Calculated properties

Within r2SCAN+rVV10, the thallium aluminum selenide TlAlSe2 (space group #140) is found to have a hole mass in the heaviest direction of 3.762 mₑ, a holes' distance to the next band at their edge of 0.68 eV, a mean mass of the heavier carrier of 0.57 mₑ and a contrast between the electrons' and the holes' directions of 22.2.